Calculated properties

Calculations on diffusion of interstitial Pt in alpha-quartz GeO₂ (path: the lowest for long-range travel along one line, charge 0) with r2SCAN (remark: a rival form or path lies close; not checked against measurements) yield a ∂Em/∂ε_biax in the (001) plane, tensile strain positive of -44 meV/%, a lowest (signed) strain coefficient of the migration energy among orientations, under uniaxial tension along [100] of -29 meV/% and a max. dE_m/dε over orientations (uniaxial stress ∥ [100], tensile ε > 0) of -4 meV/%.
Calculations on a Ga atom (bonded to 4 O; 3.77 Å from the defect) at an O vacancy with one H 3.9 Å away (charge -1; as H on metal; the missing O was bonded to 2 Ga and 2 Zn; the metals nearest to the vacant site are Ga at 1.4 Å, Ga at 1.7 Å, Ga at 2.1 Å, Ga at 3.0 Å and Ga at 3.6 Å) in amorphous Ga-Zn oxide (Ga:Zn = 5:1) with r2SCAN (remark: not checked against measurements; a learned potential made the glass; metals trap two of the electrons; without the cell's charged background, about 0.2 eV higher per unit of positive charge; with the core hole its sign may differ) yield a Ga 1s binding energy shift in the initial-state approximation, relative to the Ga mean in the pristine film of -0.24 eV and an initial-state gallium 1s core-electron binding energy minus that of the same atom without the defect of 0.14 eV.
Calculations on a Re atom occupying a Zr lattice site (ReZr) in ordered Hf₀.₅Zr₀.₅O₂ (P2₁) (ordered alloy) with DD-RSH-CAM yield a zero-phonon line (ZPL) for hole capture at q = 0 of 3.37 eV, a relaxation energy E_rel (hole capture, initial charge 0) of 1.30 eV, an avg. phonon energy (h⁺ capture at q = 0) of 70 meV, a lower limit on the Huang–Rhys factor for hole capture by a center of charge 0 of 18.6, a classical activation barrier to radiationless hole capture at a centre of charge 0 of 0.82 eV and a PL peak position for radiative hole capture by the 0 charge state of 2.06 eV.
Calculations on the band of the Hf-O stretch of O bonded to Ga and Hf (mixed with the Ga-O stretch of O bonded to Ga and Hf; one mode per cell) at the reacting site after the step HfCl4 → HfCl3* + Cl* on bare (010) facet of β-phase Ga₂O₃ (cell area 1.4 nm²) with PBEsol (remark: other bonds also changed, which the equation doesn't show; the product may have lower forms) yield an avg. bond length (stretching bonds) of 1.875 angstrom.
With harmonic transition-state theory on optB88-vdW//rev-vdW-DF2, we obtain for Mo((CH₃)₃CN)2(N(CH₃)₂)2* dissociating to Mo((CH₃)₃CN)(N(CH₃)₂)2* + (CH₃)₃CN* on Mo(321) with θ(B) = 16.2 nm⁻² (surface cell area 1.67 nm²) (remark: the same calculation in rev-vdW-DF2 missed its lab check on clean surfaces' barriers; an adsorbed state may be short-lived; the barrier may be far too high, as the path may not begin at the reactant's lowest pose; the surface itself rearranges; only an estimate, as no saddle converged; may be too fast, as any rise to the separated fragments isn't counted) a log10(kf/s⁻¹) at 200 °C of 5.4, a log10(kf/s⁻¹) at 300 °C of 6.7 and a log10(kf/s⁻¹) at 400 °C of 7.5.
With r2SCAN on HSE06 geometries, we obtain for a Na atom occupying an Al lattice site (NaAl) in 2H-AlN (charge -1, spin 1/2, about Cs symmetry, nucleus: Al with 4 N at 1.87 to 1.91 Å, 1.91 Å from the atom with the most spin) an e²qQ/h of ²⁷Al of 5.66 MHz and a ∫(ρ↑ − ρ↓) dV over the atom's Voronoi cell of -0.002 electrons.
With r2SCAN, we obtain for an O atom (bonded to 4 In; 3.77 Å from the defect) at an O vacancy (charge +2; the missing O was bonded to 3 In; nearest metals In at 2.1 Å, In at 2.2 Å, In at 2.4 Å, In at 2.8 Å and In at 3.3 Å) in amorphous In₂O₃ (remark: not checked against measurements; a learned potential made the glass; without the cell's charged background, about 0.2 eV higher per unit of positive charge; with the core hole its sign may differ) an O 1s binding energy shift in the initial-state approximation, relative to the O mean in the pristine film of 0.93 eV and an initial-state oxygen 1s core-electron binding energy minus that of the same atom without the defect of 0.19 eV.
With HISS, we obtain for oxygen interstitial in melt-quenched amorphous InGaZnO₄ (3 K/ps) (at a site where it rests at charge 0 as a peroxide ion, with O bonded to In at 2.19 Å, In at 2.22 Å, Zn at 2.26 Å, and O bonded to Ga at 2.10 Å, Zn at 2.11 Å, Fermi level at the conduction band minimum, against ½O2) (remark: a learned potential made the glass; not checked against measurements, and a related check on crystals missed; a single hole may be bound too weakly; one site in one model) a formation energy in charge state -1 of -0.44 eV.
Calculations on the reaction H2 → H* + H* (dissociative adsorption) on adsorbate-free Cu(110) (1.08 nm² surface cell) with RPBE//r2SCAN+rVV10 (remark: not checked against measurements) yield a binding energy before reaction (negative if bound) of 0.19 eV and an E(product) − E(separated reactants) of -0.08 eV.
With PW6B95-D3(BJ)//ωB97X-D3(BJ), we obtain for the reactant complex for gas-phase abstraction from Al(C₂H₅)₃ by atomic bromine to give Al(C₂H₄)(C₂H₅)₂ and HBr (in the doublet electronic state) (remark: not checked against measurements) a relative enthalpy at 298 K (vs. separated reactants) of -182.4 kJ/mol.
With PBEsol, we obtain for TaAl₃ (I4/mmm) (D0_22 structure, biaxial tension in (110) with ε₁₁ = ε₂₂, σ₃₃ = 0 along the plane normal) (remark: not checked against measurements; in r2SCAN an instability sets in before the peak) an ideal biaxial strength (first maximum of the true stress) of 25.1 GPa and a nominal equibiaxial strain at the stress maximum of 18 %.
Calculations on a perovskite (SrZrO₃)_8 cell with 1 H inserted interstitially and Y occupying 1 of the Zr positions (most stable arrangement identified, P1 cell fully relaxed at 0 GPa) with r2SCAN+rVV10 (remark: not checked against measurements) yield a calculated energy gap of 4.08 eV.
Calculations on the N-decorated V_O near the interface between amorphous SiO₂ and monolayer MoS₂ (in the amorphous SiO₂, 1.8 Å away from interface 1) with HISS (remark: one site in one model; includes a wider rearrangement of the stack; not checked against measurements) yield a passivation energy relative to a free N atom (positive for binding), EF at the valence-band edge of monolayer MoS₂ of 4.57 eV.
Calculations on the P63mc phase of ZnO incorporating 1.2×10²¹ As atoms per cm³ in place of 2.78% of its Zn atoms (neutral-dopant supercell, cell held at the pristine r2SCAN lattice, mirror-only site symmetry, spin-orbit coupling omitted) with LAK on r2SCAN geometries (remark: the same calculation in HSE06 missed its lab check; another form is close in energy, and other methods may prefer it) yield a calculated doping-induced band gap change between the host-like band edges of 0.261 eV.
With r2SCAN, we obtain for a Re atom occupying an In lattice site (ReIn) in ordered In₀.₂₅Al₀.₇₅As (P4̄3m) (ordered alloy) (remark: the spin is unsure) a Re site-projected magnetic moment inside the PAW augmentation sphere, defect charge -1 of 0.50 μB.
Calculations on an ordered monolayer of the aminosilane C16H34F3NSi (O-H* + R-SiMe2(NMe2) → O-SiMe2R* + HNMe2, R = 12,12,12-trifluorododecyl) on (0001) face of 4H-SiC fully covered with OH, one on each surface Si atom with BEEF-vdW on rev-vdW-DF2 geometries (remark: not checked against measurements; on the hexagonally stacked one of this polytype's two terraces; a small difference, which magnifies errors; at one density or more, the reference surface relaxed to a lower form) yield a differential reaction energy per molecule from 2.04 to 2.44 molecules/nm² (negative = favorable) of 0.6 eV and a differential reaction energy per molecule from 2.44 to 3.05 molecules/nm² (negative = favorable) of -0.7 eV.